W on C's site in C (space group Fd-3m) (charge +1, 1 unpaired electron, no free-carrier scattering) was studied in HSE06 (partly with r2SCAN force constants) + T-matrix and Boltzmann transport (remark: the same calculation in r2SCAN missed its lab check on dopants that give free carriers; leaves out scattering by the defect's spin or reorientation; rough, as its electronic state depends on the k-points; the force constants are rough), where its threshold defect concentration (lowering the lattice thermal conductivity at 300 K by 10%) equals 6.7e+17 cm⁻³ and its threshold defect concentration (lowering the lattice thermal conductivity at 300 K by 50%) equals 1e+19 cm⁻³.

Nickel incorporated on the carbon sublattice in 4H-SiC (4H polytype, quasi-cubic (k) C site, neutral, averaged over directions) was studied in PBEsol (partly with r2SCAN force constants) + T-matrix and Boltzmann transport (remark: the same calculation in r2SCAN missed its lab check; from a small supercell, whose images affect the defect strongly), where its threshold defect concentration (lowering the lattice thermal conductivity at 300 K by 10%) equals 7.4e+17 cm⁻³ and its threshold defect concentration (lowering the lattice thermal conductivity at 300 K by 50%) equals 1.9e+19 cm⁻³.